First-principles data

Within DFT (r2SCAN), the triclinic CsKMo<sub>3</sub>O<sub>10</sub>(010) surface (P-1, #2) (K termination above O) is found to have a specific surface energy of 0.3 J/m².
Within DFT (r2SCAN), the L21 Cu<sub>2</sub>MnSn(100) surface (half a plane of Cu termination above MnSn) is found to have a specific surface energy of 0.9 J/m².
Within DFT (r2SCAN), the (310) surface of skutterudite IrP3 (Im-3) (ending in half a plane of Ir over P) is found to have a specific surface energy of 1.8 J/m².
Within DFT (r2SCAN), the zinc-blende aluminum arsenide(110) surface (AlAs termination above AlAs) is found to have a specific surface energy of 0.9 J/m².
the L12 lanthanum tristannide(100) surface (Pm-3m, #221) (half a plane of Sn termination above LaSn) was studied in DFT (r2SCAN), where its specific surface energy equals 0.7 J/m².
Within DFT (r2SCAN), the (010) surface of Ti6N5 (C2/m) (ending in half a plane of Ti2N over Ti2N2) is found to have a specific surface energy of 2.5 J/m².
Within DFT (r2SCAN), the monoclinic Y<sub>2</sub>PdAu(001) surface (P2<sub>1</sub>/m, #11) (Y termination above Pd) is found to have a specific surface energy of 1.4 J/m².
the tetragonal HoBi<sub>2</sub>O<sub>4</sub>Cl(001) surface (P4/mmm, #123) (half a plane of Cl termination above Bi) was studied in DFT (r2SCAN), where its specific surface energy equals 0.4 J/m².